DFT results

When AuSbSn [F-43m] is calculated with r2SCAN, the ν_VRH is 0.453, the longitudinal sound velocity v_l (polycrystalline) is 3.007 km s⁻¹, the speed of sound (shear waves, polycrystal) is 0.879 km s⁻¹ and the Θ_D (elastic) is 100.6 K.

When Mg3GaN [Pm-3m] is calculated with PBEsol, the ν_VRH is 0.217, the longitudinal sound velocity v_l (polycrystalline) is 6.694 km s⁻¹, the speed of sound (shear waves, polycrystal) is 4.025 km s⁻¹ and the Θ_D (elastic) is 532.0 K.

When HfTaAl4 [F-43m] is calculated with HSE06, the ν_VRH is 0.219, the longitudinal sound velocity v_l (polycrystalline) is 5.838 km s⁻¹, the speed of sound (shear waves, polycrystal) is 3.500 km s⁻¹ and the Θ_D (elastic) is 454.3 K.

We ran PBEsol on cubic antiperovskite Sr3SiO [Pm-3m] and found that its ν_VRH is 0.188, its longitudinal sound velocity v_l (polycrystalline) is 5.115 km s⁻¹, its speed of sound (shear waves, polycrystal) is 3.170 km s⁻¹ and its Θ_D (elastic) is 356.9 K.

When NbIrSn [F-43m] is calculated with r2SCAN, the ν_VRH is 0.317, the longitudinal sound velocity v_l (polycrystalline) is 5.108 km s⁻¹, the speed of sound (shear waves, polycrystal) is 2.643 km s⁻¹ and the Θ_D (elastic) is 325.0 K.

When HfZr3O [Pm-3m] is calculated with r2SCAN, the ν_VRH is 0.266, the longitudinal sound velocity v_l (polycrystalline) is 5.343 km s⁻¹, the speed of sound (shear waves, polycrystal) is 3.017 km s⁻¹ and the Θ_D (elastic) is 376.9 K.

We ran PBEsol on Ca3Al [Pm-3m] and found that its ν_VRH is 0.308, its second-order elastic constant C13 is 24.70 GPa and its second-order elastic constant C33 is 30.51 GPa.

We ran CAM-B3LYP on LaFeF6 [Fm-3m] and found that its ν_VRH is 0.335.

We ran WC on GaNbO4 [F-43m] and found that its ν_VRH is 0.417, its longitudinal sound velocity v_l (polycrystalline) is 6.607 km s⁻¹, its speed of sound (shear waves, polycrystal) is 2.495 km s⁻¹ and its Θ_D (elastic) is 286.6 K.

When double perovskite Sr2AlTaO6 (at 5 GPa) is calculated with PBEsol, the ν_VRH is 0.248, the longitudinal sound velocity v_l (polycrystalline) is 7.316 km s⁻¹, the speed of sound (shear waves, polycrystal) is 4.236 km s⁻¹ and the Θ_D (elastic) is 620.8 K.

When RaSrMgMoO6 [F-43m] is calculated with PBEsol, the ν_VRH is 0.257, the longitudinal sound velocity v_l (polycrystalline) is 5.900 km s⁻¹, the speed of sound (shear waves, polycrystal) is 3.374 km s⁻¹ and the Θ_D (elastic) is 475.2 K.

We ran PBEsol on ScCo3C [Pm-3m] and found that its ν_VRH is 0.300, its longitudinal sound velocity v_l (polycrystalline) is 7.218 km s⁻¹, its speed of sound (shear waves, polycrystal) is 3.861 km s⁻¹ and its Θ_D (elastic) is 583.7 K.

We ran PBEsol on TaIrCu4 [F-43m] and found that its ν_VRH is 0.314, its longitudinal sound velocity v_l (polycrystalline) is 5.162 km s⁻¹, its speed of sound (shear waves, polycrystal) is 2.689 km s⁻¹ and its Θ_D (elastic) is 386.8 K.

When MgZr3P [Pm-3m] is calculated with HSE06, the ν_VRH is 0.256, the longitudinal sound velocity v_l (polycrystalline) is 6.248 km s⁻¹, the speed of sound (shear waves, polycrystal) is 3.576 km s⁻¹ and the Θ_D (elastic) is 413.8 K.

When HfVW2 [Cmmm] is calculated with PBEsol, the ν_VRH is 0.347, the longitudinal sound velocity v_l (polycrystalline) is 4.545 km s⁻¹, the speed of sound (shear waves, polycrystal) is 2.197 km s⁻¹ and the Θ_D (elastic) is 291.7 K.

When Ta3Mo5 [Im-3m] is calculated with PBEsol, the ν_VRH is 0.326, the longitudinal sound velocity v_l (polycrystalline) is 5.447 km s⁻¹, the speed of sound (shear waves, polycrystal) is 2.769 km s⁻¹ and the Θ_D (elastic) is 366.0 K.

When MgHe2TiF6 [Fm-3m] is calculated with PBEsol, the ν_VRH is 0.276, the longitudinal sound velocity v_l (polycrystalline) is 7.095 km s⁻¹, the speed of sound (shear waves, polycrystal) is 3.945 km s⁻¹ and the Θ_D (elastic) is 579.4 K.

When Na3AgF3Br [Pm-3m] is calculated with PBEsol, the ν_VRH is 0.305, the longitudinal sound velocity v_l (polycrystalline) is 3.993 km s⁻¹, the speed of sound (shear waves, polycrystal) is 2.114 km s⁻¹ and the Θ_D (elastic) is 273.7 K.

When CsVAs2 [Fd-3m] is calculated with PBEsol, the ν_VRH is 0.484.

When Sr2WAlO6 [Fm-3m] is calculated with PET-MAD-S 1.6 (machine-learned potential), the ν_VRH is 0.264, the longitudinal sound velocity v_l (polycrystalline) is 6.801 km s⁻¹, the speed of sound (shear waves, polycrystal) is 3.850 km s⁻¹ and the Θ_D (elastic) is 563.6 K.

We ran PBEsol on W2RhNi [Pmm2] and found that its ν_VRH is 0.307, its longitudinal sound velocity v_l (polycrystalline) is 5.486 km s⁻¹, its speed of sound (shear waves, polycrystal) is 2.893 km s⁻¹ and its Θ_D (elastic) is 402.0 K.

We ran PBEsol on Au4Mg3In5 [P-43m] and found that its ν_VRH is 0.345, its longitudinal sound velocity v_l (polycrystalline) is 3.497 km s⁻¹, its speed of sound (shear waves, polycrystal) is 1.703 km s⁻¹ and its Θ_D (elastic) is 202.2 K.

We ran PBEsol on Zr2VN [Immm] and found that its ν_VRH is 0.312, its longitudinal sound velocity v_l (polycrystalline) is 6.190 km s⁻¹, its speed of sound (shear waves, polycrystal) is 3.232 km s⁻¹ and its Θ_D (elastic) is 430.0 K.

When MnW3B8 [Fmmm] is calculated with PBEsol (remark: not the ground state), the ν_VRH is 0.285, the longitudinal sound velocity v_l (polycrystalline) is 6.671 km s⁻¹, the speed of sound (shear waves, polycrystal) is 3.656 km s⁻¹ and the Θ_D (elastic) is 594.9 K.